Computed values

Crystal & Space group & Functional & Volume [Å³ per atom] \\
\hline
K2IrH7 & Imm2, no. 44 & r2SCAN meta-GGA & 14.5 \\
NdZn2Si2 & I4/mmm, no. 139 & r2SCAN meta-GGA & 18.1 \\
La2ReO6 & P21/c, no. 14 & r2SCAN meta-GGA & 15.0 \\
Fe2Co2Ge & R-3m, no. 166 & r2SCAN meta-GGA & 11.6 \\